Simulation summary

* Ce₃Pr₂NdN₆ (cerium praseodymium neodymium nitride) [C2/m]: r2SCAN Ce 5d partial density of states at the Fermi level per eV per Ce atom 0.16, Ce 4f partial density of states at the Fermi level per eV per Ce atom 1.47, Pr 5d partial density of states at the Fermi level per eV per Pr atom 0.37, Nd 5d partial density of states at the Fermi level per eV per Nd atom 0.35, N 2p partial density of states at the Fermi level per eV per N atom 0.037
* LaPdGa₁₁ intermetallic [C2/m]: r2SCAN La 5d partial density of states at the Fermi level per eV per La atom 0.44, La 4f partial density of states at the Fermi level per eV per La atom 0.19, Pd 4d partial density of states at the Fermi level per eV per Pd atom 0.18, Ga 4s partial density of states at the Fermi level per eV per Ga atom 0.098, Ga 4p partial density of states at the Fermi level per eV per Ga atom 0.23
* Mg₆NiCu₅ intermetallic [Immm]: r2SCAN Ni 3d partial density of states at the Fermi level per eV per Ni atom 0.58, Cu 3d partial density of states at the Fermi level per eV per Cu atom 0.059
* La₃Pd₂Sn₃ intermetallic [Cmcm]: r2SCAN La 5d partial density of states at the Fermi level per eV per La atom 0.46, La 4f partial density of states at the Fermi level per eV per La atom 0.063, Pd 4d partial density of states at the Fermi level per eV per Pd atom 0.17, Sn 5s partial density of states at the Fermi level per eV per Sn atom 0.016, Sn 5p partial density of states at the Fermi level per eV per Sn atom 0.31